First-principles data

dissociation of adsorbed MoF6 into adsorbed MoF5 and F on O-precovered Mo(110) (10.7 O atoms per nm²), surface cell area 1.12 nm² | harmonic transition-state theory on rev-vdW-DF2 (remark: this method missed its lab check on clean surfaces' barriers; the layer has a lower arrangement that the search missed; the layer rearranges into a higher form than its reference, and a lower one may exist; any barrier to entering the layer is left out) | log10 of the reaction probability per collision from the gas (300 °C, if the layer doesn't block it): 0.0
the reaction Ru(cymene)(tmm)* → Ru(tmm)* + cymene* on Ru(0001) precovered with 3.8 NH per nm², 1.59 nm² cell, cymene: p-cymene, tmm: trimethylenemethane | harmonic transition-state theory on r2SCAN+rVV10//rev-vdW-DF2 (remark: the same calculation in rev-vdW-DF2 missed its lab check on clean surfaces' barriers; the path may rise further; any barrier to entering the layer is left out; only an estimate, as no saddle converged; may be too fast, as any rise to the separated fragments isn't counted) | log10 of the reaction probability per collision from the gas (300 °C, if the layer doesn't block it): -2.1
NbF5* → NbF4* + F* on I-precovered, Si-terminated NbSi2(10-12) (5.2 I/nm²), surface cell area 1.53 nm² | harmonic transition-state theory on rev-vdW-DF2 (remark: this method missed its lab check on clean surfaces' barriers; any barrier to entering the layer is left out; the saddle is mainly another motion than the bond's breaking; may be too fast, as any rise to the separated fragments isn't counted) | log10 of the reaction probability per collision from the gas (300 °C, if the layer doesn't block it): -2.9
reaction chd* → cyclo[CH2CHCHCHCHCH]* + H* on Ir(111) precovered with 1.9 hfac per nm², 1.61 nm² cell, chd: 1,3-cyclohexadiene, hfac: hexafluoroacetylacetonate | harmonic transition-state theory on rev-vdW-DF2 (remark: this method missed its lab check on clean surfaces' barriers; any barrier to entering the layer is left out; may be too fast, as any rise to the separated fragments isn't counted) | log10 of the reaction probability per collision from the gas (300 °C, if the layer doesn't block it): 0.0